At the LAK level, IrKTeSe [No. 12] (remark: doubtful: it includes the strain energy of another functional's geometry) shows a mixing energy relative to KIrTe2 and KIrSe2 in the R-3m structure of 31.89 meV atom⁻¹.